Simulation summary

Compound, Case, Functional, Remark, "Et − Ev (0/-1), a-HfO2 [eV]", "Et − Ev (-1/-3), a-HfO2 [eV]"
V_O with added Cl near the a-HfO2/a-SiO2 interface, 2.7 Å from interface 1 on the amorphous HfO2 side, DFT-HSE06, one site in one model; the glass itself may hold the carrier; this method missed its lab check, 4.82, 5.06